Compound & Symmetry & System & Method & Remark & Result \\
\hline
Zn$_{2}$SSe & Pmc2$_{1}$ & neutral vacancy on the Se sublattice (site 2 of 2), 32-atom cell, from the pure elements & rev-vdW-DF2 & doubtful: it includes the strain energy of another functional's geometry & energy of formation 2.92 eV \\
Mg$_{14}$AgIn & P4/mmm & neutral vacancy on the Mg sublattice (site 2 of 5), 32-atom cell & r²SCAN & - & average outward relaxation of the first-neighbor shell around the defect -0.004 Å; largest atomic shift in the host crystal 0.056 Å \\
CeCoSb$_{2}$ & P4/nmm & (101) surface plane, 11.8 Å film & PBEsol & - & average nearest-neighbor distance 2.631 Å; height difference between the highest and lowest nuclei in the film 11.22 Å; minimum distance between any two atoms 2.163 Å \\
TaTiCo$_{4}$Al$_{10}$ & C2/m & - & r2SCAN+rVV10 & - & electronic density of states near the Fermi level (within about 0.4 eV) 0.539 states/eV per atom \\